DFT results

crystal & space group & functional & result \\
\hline
tetragonal AgInSe2 (110)/cubic Cs2TeCl6 (110) heterojunction & - & r2SCAN+rVV10 with HSE06 band edges & valence band offset (AgInSe2 relative to Cs2TeCl6) 1.88 eV; conduction band offset (AgInSe2 relative to Cs2TeCl6) -0.425 eV \\
La6Al3S14 & P3 & r2SCAN & net magnetization 0.00 μB per atom \\
2D heterostructure Sb2Te2Se/MoTe2 & - & HSE06 with r2SCAN's spin-orbit shift & computed E_g(MoTe2) 1.37 eV; computed E_g(Sb2Te2Se) 0.762 eV \\
film of cubic Y2Ti2O7 (100) on tetragonal Ca2ZnN2 (001) & - & r2SCAN+rVV10 & work of separation 1.63 J/m^2; minimum atom–atom distance between film and substrate 1.83 angstrom; interface dipole barrier 1.88 eV \\